At the DD-PBE0 on HSE06 geometries level, the Cl<sub>O</sub>-Ca<sub>Zr</sub> complex in monoclinic zirconia (charge 0, spin 1/2, on the O site with 3 Zr at a mean 2.09 Å, about C1 symmetry, nucleus: Zr with 7 O at 2.05 to 2.25 Å, 4.5 Å from the atom with the most spin) (remark: this charge is never the stable one; the isotropic part is numerically unsure by about 3 MHz; the isotropic part lacks core polarization) shows a ⁹¹Zr isotropic hyperfine coupling constant of -6.20 MHz.